Simulation summary

Zr4H (No. 221) | r2SCAN | formation energy -0.10 eV per atom
U5CAs2S2 (No. 12) | r2SCAN | formation energy -1.18 eV per atom
Li3V5O8 (No. 166) | r²SCAN+U | formation energy -2.40 eV per atom
Ta4C2N (No. 166) | r2SCAN | formation energy -0.82 eV per atom
Au2BeInAl (No. 186) | r2SCAN | formation energy -0.20 eV per atom
SrCaO2 (No. 59) | r²SCAN+rVV10 | formation energy -3.13 eV per atom
Y3CrO6 (No. 148) | r²SCAN+U | formation energy -3.56 eV per atom
Rb2FeO3 (No. 63) | r²SCAN+U | formation energy -1.55 eV per atom
SbCl2F3 (No. 8) | r²SCAN+D4 | formation energy -1.81 eV per atom
EuNi2P4 (No. 70) | r²SCAN+rVV10 | formation energy -0.78 eV per atom
Er5C2N2 (No. 166) | r2SCAN | formation energy -1.19 eV per atom
K2CdIn2Bi4 (Cmce) | r²SCAN+rVV10 | formation energy -0.28 eV per atom
ScZrSb (No. 139) | r2SCAN | formation energy -0.84 eV per atom
AgScSn2S6 (No. 12) | r2SCAN | formation energy -0.77 eV per atom
K2CuFeF6 (No. 139) | r2SCAN | formation energy -2.56 eV per atom
SrNiTeO6 (No. 146) | r²SCAN+U | formation energy -1.56 eV per atom
La4Y7Mg7Zn2 (P4mm) | r2SCAN | formation energy -0.15 eV per atom
MgMnCd2 (No. 225) | r2SCAN | formation energy -0.02 eV per atom
C5H2NBrCl4 (No. 1) | r²SCAN+D4 | formation energy -0.04 eV per atom
K3Sc5O9 (No. 164) | PBE | formation energy -2.91 eV per atom
RbAuSe2 (No. 127) | HSEsol | formation energy -0.65 eV per atom
RbHgCl3 (No. 194) | r²SCAN+rVV10 | formation energy -1.42 eV per atom
tetragonal calcium tungsten oxide | r2SCAN | formation energy -2.88 eV per atom [expt.: formation enthalpy = -1645.2 kJ/mol, or -2.8418 eV/atom (scheelite, 298 K)]
Ni4Zn3As (No. 229) | r2SCAN | formation energy -0.20 eV per atom